Calculated properties

Compound; Symmetry; Case; Theory; γ_surf [J/m^2]
L11 NiCu; R-3m; (10-10) surface, 5.7 Å film; DFT (PBEsol); 2.38
orthorhombic Mg4CdO5; Immm, #71; (010)-oriented surface, 6.5 Å slab; MACE-MPA-0 (machine-learned potential); 0.63
hexagonal Au2AgPd; P-6m2, #187; (11-20)-oriented surface, 8.7 Å slab; DFT (PBE); 1.06
orthorhombic CoNiGeSi; Pmc2_1, #26; (010)-oriented surface, 11.8 Å slab; DFT (PBE); 1.90